Computed values

Compound	Symmetry	Functional	Result
ilmenite-type CuVO₃	R3̄	r2SCAN+rVV10, harmonic	ω_min at cell-doubling q-points (r2SCAN, negative if imaginary) 58 cm-1; frequency of the top phonon branch at Γ at the r2SCAN level, ignoring LO-TO splitting 712 cm-1; lowest Γ-point optical phonon frequency (r2SCAN, negative if imaginary) 128 cm-1; centre of gravity of the r²SCAN vibrational density of states 358 cm-1; E_ZPE (r2SCAN) 66.5 meV per atom; ratio of upper to lower edge energy of the lowest-energy phonon gap with the r2SCAN meta-GGA (taken as 1 if gapless) 1.04
YPb2	Cmcm	r2SCAN, for the best-conducting or the mean polarisation	lowest plasmon energy (best-conducting or mean polarization) 13.41 eV